DFT results

formula & symmetry & case & theory & result \\
\hline
intermetallic NiCuAl3 & #156 & Ge_Al (next to 6 Al, 2 Cu and 3 Ni), 1 in every 18 substituted & DFT (PBE) & lattice parameter along the a axis 4.115 angstrom; lattice constant c 4.913 angstrom; average distance from the impurity site to the 11 nearest atoms 2.698 angstrom; change in average atomic volume 0.088 % \\
V2SiN2S2 & #187 & C_N (3-fold site), -2.4% biaxial strain in the (0001) plane (indexed on the ordered cell), 1 in 8 & DFT (PBE) & lattice parameter along the a axis 2.948 angstrom; lattice constant c 10.70 angstrom; average distance from the impurity site to the 3 nearest atoms 1.702 angstrom; change in average atomic volume 2.322 % \\